Within WC, half-Heusler FeTaSb (+1% biaxial (001) strain at constant perpendicular cell length) is found to have a harmonic mean of the directional hole effective masses of 0.972 m_0, a total energy per atom referenced to zero strain of 4.437 meV per atom and an average in-plane stress (tensile positive) of 4.370 GPa.